bare anatase TiO2(101), reaction N2H4 → NHNH2* + H* (dissociative adsorption), in-plane supercell area of 1.16 nm²
functional: r2SCAN+rVV10
saddle-point distance R(H···O) of the bond formed in the reaction: 1.18 Å
saddle-point distance R(N···Ti) of the bond formed in the reaction: 2.11 Å
TS bond length of the scissile H-N bond: 1.38 Å
lower limit on ν_i of the TS imaginary mode: 956 cm⁻¹

hydroxylated rutile SnO2(110) at terminal and bridging OH coverages of 4.7 and 4.7 per nm², reaction OH* + H2S → SH* + H2O (surface group's replacement), A = 1.29 nm² per surface cell
functional: r2SCAN+rVV10
remark: sensitive to the slab's thickness
TS distance between the H and O atoms that become bonded: 1.01 Å
TS distance between the Sn and S atoms that become bonded: 3.15 Å
TS bond length of the S–H bond that is cleaved: 1.89 Å
TS bond length of the Sn–O bond that is cleaved: 2.46 Å
minimum possible magnitude of the imaginary frequency at the saddle point: 142 cm⁻¹